Simulation summary

1. Nb3TeI7 [P63mc]: r²SCAN+rVV10 E_f -0.68 eV/atom
2. Rb4Mn7As6 [C2]: r²SCAN+rVV10 (remark: the magnetic order is undecided) magnetic moment per atom 0.00 Bohr magnetons per atom
3. CaCd2In2P4 [P-3m1]: DFT (r2SCAN) calculated band-gap energy 0.00 eV
4. ScAl(OH)6 [R-3]: DD-r²SCANH difference between the lowest direct and fundamental band gaps (E_dir − E_g) in DD-r2SCANH 0.24 eV
5. Y2NiSn6 [Cmmm]: DFT (r2SCAN) crystal density 7.23 g/cm³, energy relative to competing phases -10 meV atom⁻¹, crystal binding energy relative to isolated atoms 4.10 eV/atom, DOS at E_F 0.32 per eV per atom
6. Na3OsO4 [Cmmm]: DFT (r2SCAN) crystal density 5.82 g/cm³, energy relative to competing phases 64 meV atom⁻¹, crystal binding energy relative to isolated atoms 4.37 eV/atom, DOS at E_F 0.44 per eV per atom
7. EuB2 [P6/mmm]: DFT (r2SCAN) magnetic moment per atom 2.35 Bohr magnetons per atom
8. KCuF4 [C2/m]: DFT (r2SCAN) crystal density 3.02 g/cm³, crystal binding energy relative to isolated atoms 3.51 eV/atom
9. Lu2Sc7Cl11 [Amm2]: DFT (r2SCAN) maximum atomic magnetic moment μ_max 0.28 μ_B, saturation magnetization 0.01 T, Fermi-level spin polarization magnitude 19 %, E(lowest non-FM order) − E(FM) 0.0 meV per magnetic atom
10. LiCaAs [Pnma]: diffusion Monte Carlo on cohesion (with LDA's fixed nodes) atomisation energy per atom calculated with diffusion QMC 3.35 eV/atom
11. Eu4B2O9 [P-1]: DFT (r2SCAN) (remark: the magnetic order is undecided) maximum atomic magnetic moment μ_max 5.94 μ_B, saturation magnetization 1.40 T, E(lowest non-FM order) − E(FM) 0.0 meV per magnetic atom
12. B6S [Pmna]: DFT (r2SCAN) mean atomic volume 9.0 Å³/atom